First-principles data

[r2SCAN+rVV10] CsAuTe (space group Pmma): G-modulus = 7 GPa, Young's modulus (Y) = 19 GPa
[r²SCAN] perovskite holmium orthochromite: G-modulus = 108 GPa, Young's modulus (Y) = 277 GPa
[r²SCAN] TaOs2 (space group I4_1/amd): G-modulus = 142 GPa, Young's modulus (Y) = 373 GPa
[r2SCAN+D4] Tm4S3 (space group R-3m): G-modulus = 47 GPa, Young's modulus (Y) = 121 GPa
[r2SCAN+rVV10] AuTe2I (space group Pmma): G-modulus = 15 GPa, Young's modulus (Y) = 40 GPa
[r²SCAN] Na2CuAs (space group Cmcm): G-modulus = 21 GPa, Young's modulus (Y) = 53 GPa
[r2SCAN+rVV10] ZnAlAsSe (space group Pmn2_1): G-modulus = 37 GPa, Young's modulus (Y) = 94 GPa
[r²SCAN] Sn3Te4 (space group Pm-3m): G-modulus = 12 GPa, Young's modulus (Y) = 32 GPa